First-principles data

orthorhombic elemental tin [Pmmn] by MS2 => density of states N(E) averaged over approximately E_F ± 0.4 eV 0.541 states/eV per atom
trigonal MoPt₂Ni₂Si₄ [P3m1], using the CoPt₂Ni₂Si₄ cell parameters by rSCAN => theoretical bandgap energy 0.00 eV
cubic NiCu [Pm3̄m] by PBEsol => magnetic moment 0.07 μB per atom
orthorhombic ordered Sn₀.₁Ge₀.₉ [Imm2] by MACE-MPA-0 (machine-learned potential) => lowest ω_opt(Γ) (< 0 if imaginary) 58.60 cm⁻¹
Cs2BaHfS4 [P-3m1] by RPBE => theoretical bandgap energy 0.00 eV
rhombohedral CdPtF₆ [R3̄m] by PBE+D3(BJ) => a-axis lattice constant 8.121 Å, cell length c 6.344 Å, ρ 5.794 g/cm³, average nearest-neighbor distance ⟨d_NN⟩ 2.012 Å; vs experimental value: CdPtF6 (LiSbF6 type, R-3): density = 6.28 g/cm³ (powder)
tetragonal elemental antimony [P4/mmm] by r2SCAN+rVV10 => density of states N(E) averaged over approximately E_F ± 0.4 eV 0.481 states/eV per atom
tetragonal Rb₂CaH₂Cl₂ [P4/mmm] by HSE06@PBE => theoretical lowest direct band-gap energy E_dir 4.980 eV
hexagonal silver(I) chloride [P6₃mc] by PBE (remark: doubtful) => relative permittivity ε_r (electronic contribution, averaged over directions) 3.746, long-wavelength refractive index n_∞ averaged over polarisation directions 1.935; vs experimental value: AgCl (Fm-3m): refractive index = 2 (rounded); AgCl (phase not stated): electronic permittivity = 4 (from n squared)
L12 MnNi3 [Pm-3m] by MEAM (force field) => shear modulus (VRH average) 71.22 GPa, Hill Young's modulus E_H 188.2 GPa, elastic constant C11 238.4 GPa, elastic constant C12 143.4 GPa, elastic constant C44 93.45 GPa
θ-CuGa₂ [P4/mmm], under biaxial strain of -2.25% in the (001) plane, other dimensions fixed by r2SCAN => lowest ω_opt(Γ) (< 0 if imaginary) 79.59 cm⁻¹
hexagonal Ga₂AlN₃ [P6₃mc] by LDA => relative energy taking the P3m1 atomic ordering with 33% unlike-species pairs as zero 0.037 meV per atom
orthorhombic ordered ZrSn₀.₅Ge₀.₅O₄ [Cmm2] by PBEsol (remark: without LO-TO splitting) => highest optical phonon frequency at Γ 767 cm⁻¹
monoclinic BiMnS₃ [C2/m], under biaxial strain of +2.25% in the (010) plane by LDA => theoretical lowest direct band-gap energy E_dir 0.618 eV
rhombohedral ordered MnZr₀.₅Ti₀.₅O₃ [R3], under biaxial strain of +0.75% in the (0001) plane by revPBE => highest spin magnetic moment among all atomic sites 4.223 μ_B
orthorhombic Au₂TeO₃ [Pma2] by rev-vdW-DF2 => ΔH_f -0.42 eV per atom
rhombohedral GaAlO₃ [R3c], under biaxial strain of -0.75% in the (101̄0) plane by PET-OMAD-S (machine-learned potential) => volume 9.0 Å^3/atom
orthorhombic AuIn [Cmmm], at 1.5 gigapascals by PBEsol => volume 19.8 Å^3/atom
orthorhombic titanium trialuminide [Cmmm] by EAM (force field) => lowest ω_opt(Γ) (< 0 if imaginary) 78.73 cm⁻¹
rhombohedral TiPd₄AuZn₂ [R3̄m] by PET-MAD-S 1.6 (machine-learned potential) => ΔH_f -0.50 eV per atom
orthorhombic NaTlO [Pnma], at 8 gigapascals by PBE => average electron effective mass 0.24 m0
NaBiTiSnO6 [R3] by PET-OMat-S (machine-learned potential) => volume 12.7 Å^3/atom
cubic diamond (carbon), under biaxial strain of +3.6% in the (001) plane by PBE (remark: without LO-TO splitting) => highest optical phonon frequency at Γ 1247 cm⁻¹; vs experimental value: unstrained C (diamond, Fd-3m): highest zone-centre phonon = 1332 cm⁻¹ (single crystal, T2g, Raman)
zirconium(II) iodide, free-standing 2D crystal by r2SCAN => IP 4.32 eV
elpasolite cesium sodium lanthanum chloride [Fm3̄m] by PET-MAD-S 1.6 (machine-learned potential) => aggregate compressional wave velocity V_P 3.220 km/s, polycrystalline transverse sound velocity 1.792 km/s, Debye characteristic temperature from elastic data 185.0 K
tetragonal Zr₂N₂O [I4/mmm] by vdW-DF (remark: doubtful) => average electron effective mass 0.37 m0
trigonal WSSe [P3̄m1], uniaxially strained by +2.4% along [11̄00] by GFN1-xTB (tight binding) => volume 18.3 Å^3/atom
orthorhombic In₃Sb₂As [C222] by PBE => ρ 5.376 g/cm³, average nearest-neighbor distance ⟨d_NN⟩ 2.765 Å, a-axis lattice constant 6.488 Å, b 19.43 Å, cell length c 6.498 Å
cubic rubidium lead tribromide [Pm3̄m] by SevenNet-l3i5 (machine-learned potential) => bulk modulus B 19 GPa
trigonal ordered Cd₀.₅Zn₀.₅Se₀.₅Te₀.₅ [P3m1], [112̄0] axis strained by +1.6%, remaining dimensions unchanged by Stillinger-Weber (force field) (remark: without LO-TO splitting) => highest optical phonon frequency at Γ 294 cm⁻¹
orthorhombic TaWMo [Fmm2], under biaxial strain of -0.8% in the (001) plane by PET-OMat-S (machine-learned potential) => volume 16.5 Å^3/atom
rhombohedral KScO₂ [R3̄m] by r2SCAN => theoretical lowest direct band-gap energy E_dir 4.623 eV